Computed values

Task: estimate the r2SCAN+rVV10 result for ZrO$_2$:Yb (Pca2₁, 6.25% cation-site substitution, 1.56% of O sites vacant for charge balance) (stress-free, single Zr$_{30}$Yb$_2$O$_{63}$ special quasirandom structure, lowest-barrier path found without constraints for polarization reversal in 32 formula units) (remark: 4f levels left out).
Answer: volume per cation at the transition state 34.12 Å³ and calculated VBM–CBM gap (at the transition state) 4.2 eV

Q: What does r²SCAN give for an O atom (neighbours Zn at 1.89 Å (which has 4 O), Zn at 1.92 Å (4 O), Zn at 1.96 Å (4 O), Zn at 2.04 Å (5 O); 3.36 Å from the defect) at an O vacancy (charge +2; the missing O was bonded to 4 Zn; nearest metals Zn at 1.7 Å, Zn at 2.1 Å, Zn at 2.9 Å, Zn at 2.9 Å and Zn at 3.0 Å) in a-In-Zn-O (cation ratio In:Zn = 1:5) (remark: not checked against measurements; a learned potential made the glass; without the cell's charged background, about 0.2 eV higher per unit of positive charge; with the core hole its sign may differ)?
A: The O 1s binding energy shift in the initial-state approximation, relative to the O mean in the pristine film is -0.49 eV and the defect-induced initial-state shift in the O 1s binding energy of the same atom is -0.59 eV.

Q: What does r2SCAN+rVV10 give for the etch step *Hf + *OH + HCl(g) + H2O(g) → *Hf-Cl + H2O(g) + H2O(g) (HCl turning OH into H2O, with H2O as the proton's relay) on aminated m-HfO$_2$(001) with 3.8 bridging NH$_2$ and 3.8 bridging OH per nm² (periodic surface cell, 1.06 nm² in area) (remark: not checked against measurements; the surface is metastable, as it has a lower form)?
A: The total binding energy of the two co-adsorbed molecules before reaction (negative if bound) is -0.88 eV and the minimum ΔE$_{rxn}$ over the sites sampled (separated reactants → separated products) is 0.69 eV.

Q: What does HSE give for diffusion of the B interstitial or interstitialcy in bulk diamond-cubic Si (charge state 0) (remark: not checked against measurements)?
A: The energy barrier for migration is 0.32 eV.